DFT results

r²SCAN+U gives EuFeP2O7 [P-1] a field gradient Vzz (Eu) of 10.0 ×10²¹ V/m², a field gradient's asymmetry (Eu) of 0.83, a quadrupole coupling size (Eu) of 219 MHz, a highest NQR line (Eu) of 59.6 MHz, a field gradient Vzz (Fe) of 14.2 ×10²¹ V/m² and a field gradient's asymmetry (Fe) of 0.29. r²SCAN predicts that RaCO3 [Pnma] has a field gradient Vzz (Ra) of 6.42 ×10²¹ V/m², a field gradient's asymmetry (Ra) of 0.41, a field gradient Vzz (C) of 3.05 ×10²¹ V/m² and a field gradient's asymmetry (C) of 0.00. r²SCAN gives LiTaF6 [R-3] a field gradient Vzz (Li) of -0.006 ×10²¹ V/m², a field gradient's asymmetry (Li) of 0.00, a quadrupole coupling size (Li) of 0.0059 MHz, a highest NQR line (Li) of 0.0029 MHz, a field gradient Vzz (Ta) of -0.70 ×10²¹ V/m² and a field gradient's asymmetry (Ta) of 0.00. r²SCAN+rVV10 predicts that CH3I [Pnma] has a field gradient Vzz (C) of 4.01 ×10²¹ V/m², a field gradient's asymmetry (C) of 0.00, a field gradient Vzz (I) of 103 ×10²¹ V/m², a field gradient's asymmetry (I) of 0.04, a quadrupole coupling size (I) of 1721 MHz and a highest NQR line (I) of 516 MHz.